According to r²SCAN+rVV10, RuAl(110) in contact with ZrO2(001) (baddeleyite structure) has a spacing of 1.53 Å.

According to r²SCAN+rVV10, Rh(111) on NiSi(011) (MnP structure) has a spacing of 1.66 Å.

According to r²SCAN+rVV10, Bi(0001) on Li2O(111) (antifluorite structure) has a spacing of 2.90 Å.

At the r²SCAN+rVV10 level, Ag(001) in contact with LiNbO3(11−20) (lithium niobate type) shows a spacing of 2.14 Å.

According to r²SCAN+rVV10, Ag(111) on CeO2(110) (fluorite structure) has a spacing of 2.46 Å.

At the r²SCAN+rVV10 level, Os(0001) on CuAlO2(01−12) (delafossite structure) shows a spacing of 2.03 Å.

At the r²SCAN+rVV10 level, Ni(111) in contact with Mo2N(001) (anti-anatase type) shows a spacing of 2.10 Å.

According to r²SCAN+rVV10, Nb(110) on YF3(010) (β-YF3 structure) has a spacing of 2.30 Å.

According to r²SCAN+rVV10, K(110) in contact with YOF(0001) (rhombohedral oxyfluoride type) has a spacing of 2.63 Å.

At the r²SCAN+rVV10 level, Zn(0001) on ZrC(110) (rock salt structure) shows a spacing of 2.14 Å.

At the r²SCAN+rVV10 level, Cu(001) in contact with HfGeO4(001) (scheelite type) shows a spacing of 1.50 Å.

According to r²SCAN+rVV10, La(001) in contact with Mo2C(101) (ζ-Fe2N type) has a spacing of 2.01 Å.

At the r²SCAN+rVV10 level, In(101) in contact with SnO2(101) (rutile type) shows a spacing of 2.12 Å.

According to r²SCAN+rVV10, CuPd(110) in contact with MgO(110) (rock salt type) has a spacing of 2.16 Å.

According to r²SCAN+rVV10, Sb(0001) in contact with YF3(111) (β-YF3 type) has a spacing of 2.29 Å.

According to r²SCAN+rVV10, Ru(0001) on Ta2O5(111) (B-type pentoxide structure) has a spacing of 1.91 Å.